cubic zinc monosulfide in F-43m, cubic, substitutional N on the S site at the S-core 30° Shockley partial, Burgers vector 1/6⟨112⟩, line along ⟨110⟩, glide plane (111), core structure: glide set, unreconstructed, one defect per 15.2 Å of line by r²SCAN (remark: not checked against measurements) → 0/-1 charge-state transition energy in the bulk crystal, away from the dislocation, referenced to the bulk valence band edge 0.12 eV
gas-phase reaction SiCl3(NEtMe) → SiCl3(NHMe) + C2H4 by ωB97M-V//PBE0-D3(BJ) (remark: not checked against measurements) → ΔrG (500 K, 1 bar) -6 kJ/mol, ΔrG (700 K, 1 bar) -40 kJ/mol
4H-SiC(0001), with one OH on each top Si atom, band of the O-H stretch of hydrogen-bonded OH bonded to Si (the 3rd highest in wavenumber of 3 such; one mode per cell) at the reacting site after the step O-H* + HfCl4 → O-HfCl3* + HCl, 1.0 nm² cell by rev-vdW-DF2 (remark: an idealized termination; the product may have lower forms) → bond length averaged over the stretching bonds 0.991 angstrom
Ge(100)-(2×1) with mixed OH/H termination (one OH and one H on every dimer, all OH on a common side of the row) in which 3.1 OH/nm² have been swapped for F, A = 1.28 nm² per surface cell by r2SCAN+rVV10 (remark: from a provisional projection) → pre-modification mean ICOHP of the Ge-Ge back bonds that survive, at surface Ge that becomes bonded to 1 added F -5.08 eV, average back-bond ICOHP to Ge after surface modification (unbroken bonds, surface Ge with 1 added F) -5.14 eV
amorphous oxide of Ga and Zn in the atomic ratio 1:2, O atom (bonded to 2 Ga and 1 Zn; 3.80 Å from the defect) at an O vacancy with one H 2.6 Å away (charge -1; as H on metal; the missing O was bonded to 4 Zn; the metals nearest to the vacant site are Zn at 1.5 Å, Zn at 1.6 Å, Zn at 1.8 Å, Zn at 2.1 Å and Zn at 3.5 Å) by r²SCAN (remark: such values missed their lab check; a learned potential made the glass; metals trap two of the electrons, and in HSE06 such forms are almost never as stable as charge +1) → C_Q (e²qQ/h) of ¹⁷O 4.23 MHz, quadrupole asymmetry parameter η 0.82
alpha-gallium sesquioxide, Rh dopant on a Ga site (Rh_Ga) by DD-RSH-CAM → PL band width W(300 K) for electron capture by the +1 state 0.66 eV
Mn diffusion along the Σ17 (410)[001] symmetric tilt grain boundary in fcc Cu by RPBE (remark: the same calculation in r2SCAN missed its lab check) → segregation energy relative to the most stable site in bulk Cu (negative = favourable) -0.38 eV
ordered Hf0.5Zr0.5O2 in Pc, monoclinic, Si dopant on a Hf site adjacent to an O monovacancy (Si_Hf–V_O), polar orthorhombic phase, Hf and Zr in alternate (001) planes, charge -1, spin 1/2, on the O site with 2 Hf and 1 Zr at a mean 2.11 Å, about C1 symmetry, nucleus: Hf with 6 O at 2.01 to 2.28 Å, 3.29 Å from the atom with the most spin by HSE06 (remark: the isotropic part lacks core polarization) → ¹⁷⁷Hf HFC principal value Aii (lowest in magnitude) 21.3 MHz, hafnium-177 hyperfine interaction tensor eigenvalue with the middle absolute value 22.6 MHz, ¹⁷⁷Hf principal hyperfine coupling constant (largest in magnitude) 31.0 MHz